Formula & Space group & System & Functional & Remark & Result \\
\hline
BaMgAg & P4/nmm, no. 129 & - & sX-LDA & - & density of states within about 0.2 eV of the Fermi energy 0.716 states/eV per atom \\
Zr3Ga4 & Immm & +0.5% biaxial strain in the (001) plane & PBEsol & - & density of states within about 0.2 eV of the Fermi energy 0.477 states/eV per atom; strain-induced change in total energy 0.584 meV per atom; mean biaxial stress (tension positive) 1.234 GPa \\
WPd12 & Im-3, no. 204 & - & HSE06 & - & bulk modulus B 163 GPa \\
Ru5Ni2Si4 & P3m1, no. 156 & - & r2SCAN & - & density ρ 8.510 g/cm³; mean distance to the closest neighbouring atom 2.428 Å; unit cell dimension a 3.999 Å; c lattice constant 10.36 Å; mean radius of the first coordination shell around the silicon site 2.584 Å \\
Cd3Zn5Te8 & R3m, no. 160 & - & bond-order (force field) & - & VRH shear modulus G 17.25 GPa; isotropic Young's modulus in the Voigt–Reuss–Hill (VRH) scheme 45.80 GPa; second-order elastic constant C11 63.08 GPa; second-order elastic constant C12 32.25 GPa; second-order elastic constant C13 31.95 GPa; second-order elastic constant C33 82.42 GPa \\
carbon tetrafluoride (CF4) & C2/c, no. 15 & - & PBEsol+D3(BJ) & doubtful & directional harmonic mean hole mass ⟨1/m_h*⟩⁻¹ 8.352 m_e \\
Al5GaNP3As2 & Pm, no. 6 & - & r2SCAN & - & theoretical E_gap 0.55 eV \\
In3AuSb4 & P4/mmm & - & PET-MAD-S 1.6 (machine-learned potential) & - & bulk modulus B 52 GPa \\